Calculated properties

formula & symmetry & system & method & remark & result \\
\hline
AgInCr4S8 thiospinel & - & 300 K & DFT (r2SCAN) & - & lattice thermal conductivity κ_L 8.8 W/m·K; lattice thermal conductivity κ_pure of isotopically pure material 8.8 W/m·K; phonon thermal conductivity for a grain size of 100 nm 3.9 W/m·K; lattice thermal diffusivity 4.6 mm²/s; constant-volume heat capacity 1.91 MJ/(m³ K); anharmonic linewidth/frequency (heat-capacity-weighted, %) 0.71 \\
monoclinic TeO2 & No. 5 & - & DFT (r2SCAN) & signs depend on the cell's orientation & e34 component of the piezoelectric stress tensor -1.98 C/m²; e36 component of the piezoelectric stress tensor 0.18 C/m² \\
LuPtIn & P-62m & - & PBEsol with spin–orbit coupling & - & TCR at room temperature 0.34 % per K; ρ(77 K) 9.1 micro-ohm cm; ρ_wire (8 nm, 300 K, best of three axes) 30 micro-ohm cm; 300 K current-weighted mean free path of conduction electrons 5.0 nm; Drude momentum relaxation time at room temperature 8.7 fs; Wiedemann–Franz estimate of κ_e at room temperature 17 W/m·K \\
Ba2Lu2O5 & Ima2 & at 300 K & DFT (r2SCAN) & - & cubic anharmonic force as a percentage of the harmonic force at classical thermal displacements 17; percent of heat-carrying phonon scattering due to four-phonon processes 10; coherence contribution to lattice thermal conductivity in percent 14 \\
Al2GeO & I-42d & holes & HSE06 with spin–orbit coupling & - & Seebeck coefficient S at T = 600 K and doping concentration 1e+18 cm⁻³ 11 uV/K; Seebeck coefficient S at T = 600 K and doping concentration 1e+19 cm⁻³ 14 uV/K; Seebeck coefficient S at T = 600 K and doping concentration 1e+20 cm⁻³ 38 uV/K; Seebeck coefficient S at T = 600 K and doping concentration 1e+21 cm⁻³ 52 uV/K \\
rhombohedral NaNdSe2 & No. 166 & conduction electrons & r²SCAN with spin–orbit coupling & - & largest ratio of power factor to scattering time at room temperature 12 ×10¹⁰ W/(m K² s); largest ratio of power factor to scattering time at 600 K 32 ×10¹⁰ W/(m K² s); largest ratio of power factor to scattering time at 900 K 58 ×10¹⁰ W/(m K² s) \\
cubic NdPd3S4 & No. 223 & - & DFT (r2SCAN) & - & Nd root mean square displacement (1D RMSD) at 0 K 0.038 angstrom; Pd root mean square displacement (1D RMSD) at 0 K 0.040 angstrom; S root mean square displacement (1D RMSD) at 0 K 0.048 angstrom \\
monoclinic LiCuO2 & No. 12 & - & DFT (r2SCAN) & - & static k value 13.5 \\
trigonal TbH3 & No. 165 & - & r²SCAN with spin–orbit coupling & The undoped crystal's own electrons and holes change the coefficient by 10 μV/K or more up to 10¹⁹ per cm³ at 300 K, up to 10¹⁹ at 600 K and up to 10²⁰ at 900 K, and the second set's often at heavier doping and lower temperature too. Those values hang on the gap, and on giving electrons and holes the same relaxation time. r2SCAN can close a real gap. In the DFT code and without spin-orbit coupling, HSE06 gives these bands a gap of 0.27 eV & σ/τ at zero doping and T = 300 K 0.66 ×10¹⁸ per Ω m s; σ/τ at zero doping and T = 600 K 1.9 ×10¹⁸ per Ω m s; σ/τ at zero doping and T = 900 K 3.4 ×10¹⁸ per Ω m s \\
monoclinic PtSe4 & No. 14 & - & r²SCAN+rVV10 & - & cell volume per atom 22.8 Å³/atom \\
orthorhombic Ba2TmInSe5 & No. 36 & - & r²SCAN and r²SCAN+rVV10 & - & highest longitudinal-optic (LO) polar mode frequency 252 cm-1 \\
cubic PtS2 & No. 227 & - & DFT (r2SCAN) & - & static k value 11.6 \\